Computed values

r²SCAN predicts that the (10-10) surface of TiCrAs (P-62m) (22.7 Å film) (remark: doubtful) has a net spin moment of 0.64 μB per atom.
optB88-vdW predicts that MgYLuNi9 (R3m) (remark: doubtful) has a net spin moment of 0.11 μB per atom.
GGA-PBEsol predicts that Ru$_{4}$Mn$_{2}$ScHf$_{5}$ (I4/mmm, No. 139) has a net spin moment of 0.10 μB per atom.
GGA-PBEsol predicts that cotunnite-type MnF$_{2}$ (remark: not the ground state) has a net spin moment of 1.67 μB per atom.
HSE12 gives a (100) film of EuTiO3Cl (about 9 Å thick, with S for the outermost O) a net spin moment of 1.00 μB per atom.
rMS-RPBEl gives a two-dimensional structure of CrSeBr (P3m1, No. 156) (thickness of 2 layers) a net spin moment of 1.00 μB per atom.
rVV10 predicts that ordered ZrFe$_{4}$Si$_{1.5}$Ge$_{0.5}$ (Amm2, No. 38) has a net spin moment of 0.45 μB per atom.
PBEsol+SOC predicts that In$_{3}$Gd$_{2}$Yb (P$\bar{3}$m1, No. 164) (remark: 4f moments left out) has a net spin moment of 2.37 μB per atom.
r²SCAN predicts that the PtCo$_{4}$Ir$_{2}$ (100) surface (Imm2, No. 44) (3.9 Å thick layer) has a net spin moment of 1.49 μB per atom.
HSE gives the Fe$_{2}$P$_{2}$O$_{7}$ (010) surface (P2$_{1}$/c, No. 14) (4.9 Å thick layer) a net spin moment of 0.73 μB per atom.
HSE gives the VLiSi$_{2}$O$_{6}$ (110) surface (C2/c, No. 15) (12.5 Å thick layer) a net spin moment of 0.20 μB per atom.
r²SCAN+D3(BJ)-ATM gives La2ScTiO6 (P21/c) a net spin moment of 0.10 μB per atom.
HSE predicts that the Zn$_{2}$Ni$_{6}$Pt (100) surface (C2/m, No. 12) (3.8 Å thick layer) has a net spin moment of 0.58 μB per atom.
HSE predicts that a (010)-cut slab of Cu$_{5}$Pd$_{6}$Ta (t$_{film}$ ≈ 12 Å, surface ∥ parent {110}_tet, Ni replacing the outermost Cu) has a net spin moment of 0.17 μB per atom.
GGA-PBEsol predicts that Ga$_{2}$Cu$_{6}$Ti$_{3}$Ta (Cm, No. 8) (remark: doubtful: it relaxed to a cell whose proportions differ from the given one's by over 8%) has a net spin moment of 0.16 μB per atom.
GGA-PBEsol predicts that the Co$_{3}$Mn$_{2}$Ge (10$\bar{1}$0) surface (P$\bar{3}$m1, No. 164) (10.4 Å thick layer) has a net spin moment of 1.49 μB per atom.
HSE gives CdCl2-type CoCl$_{2}$ a net spin moment of 1.00 μB per atom.
GGA-PBEsol gives the GaCr$_{2}$V$_{2}$Se$_{8}$ (110) surface (Imm2, No. 44) (10.1 Å thick layer) a net spin moment of 0.38 μB per atom.
r²SCAN predicts that the CuNiPd (110) surface (I4mm, No. 107) (9.4 Å thick layer) has a net spin moment of 0.34 μB per atom.
GGA-PBEsol gives a (111)-cut slab of In$_{2}$La$_{6}$N (thickness: approx. 12 Å, indexing: ordered cell, substitution: Fe for outermost In) (remark: doubtful) a net spin moment of 0.15 μB per atom.
r²SCAN predicts that a (100) film of CaVO3 (about 8 Å thick, with S for the outermost O) has a net spin moment of 0.20 μB per atom.
r²SCAN predicts that HfIrCoAl (I-4m2) has a net spin moment of 0.25 μB per atom.
EV93 gives a (110) film of HfTa2Mn3 (about 9 Å thick) a net spin moment of 0.45 μB per atom.
HSE predicts that the (100) surface of NiCu (Pnma) (7.0 Å film) has a net spin moment of 0.42 μB per atom.